Calculated properties

low quartz (SiO2), defect pair of a F-for-O substitution and a Sn-for-Si substitution, charge 0, C1 symmetry, local vibrational mode: the only one, mainly a stretch of Si-F, in a phonon gap
functional: HSE06 at r2SCAN's lattice
remark: its lab check passed, but had no case like this
harmonic wavenumber: 947 cm-1